At the GFN1-xTB (tight binding) level, B5N3PAs [Imm2] shows a compression modulus of 260 GPa. According to HSE06 hybrid DFT, FMgO [No. 12] has an average volume per atom of 9.9 Å³ per atom. According to DFT (PBEsol), intermetallic Ba₂CuZnGa₂ [No. 187] has an average volume per atom of 26.4 Å³ per atom. At the r2SCAN meta-GGA level, calcium zirconium hafnium oxide (CaZrHf₂O₇) [No. 5] shows an average volume per atom of 15.4 Å³ per atom. At the HSE12s level, NbMoAg2Al4 [P-4m2] shows a density of states within about 0.2 eV of the Fermi energy of 0.410 states/eV per atom. At the PET-OMat-S (machine-learned potential) level, PtRuNi2Si2 [P4mm] shows an elastic stiffness constant C44 of 88.54 GPa and a Poisson's ratio (Voigt–Reuss–Hill average) of 0.346. At the HSE06 hybrid DFT level, calcium magnesium bismuth hydride (CaMgBiH) [No. 129] shows an elastic stiffness constant C13 of 22.75 GPa, an elastic stiffness constant C33 of 57.85 GPa, an elastic stiffness constant C44 of 24.21 GPa, a Poisson's ratio (Voigt–Reuss–Hill average) of 0.242, an isotropic aggregate V_P of 3.699 km/s and a transverse wave speed c_T in a polycrystalline solid of 2.159 km/s. At the DFT (PBEsol) level, Ba4Mg2BiAsSb2 [Pm] shows an E_form of -0.90 eV/atom. At the PET-MAD-S 1.6+D3(BJ) (machine-learned potential) level, As₆Ga₇N [No. 119] shows an average volume per atom of 20.5 Å³ per atom. At the DFT (PBEsol) level, intermetallic Hf₃TaPt₈ [No. 71] (remark: doubtful: the cell and its end members may not have kept one structure) shows a mixing energy relative to HfPt₂ and TaPt₂ in the I4/mmm structure of -10.40 meV atom⁻¹. At the vdW-DF3-opt1 level, BCK [No. 194] shows a frequency of the lowest Γ-point optical mode (negative values denote imaginary frequencies) of 105.2 cm-1. At the evGW0@PBEsol level, Cs₆OTe₂ [No. 225] shows a calculated bandgap energy of 2.97 eV.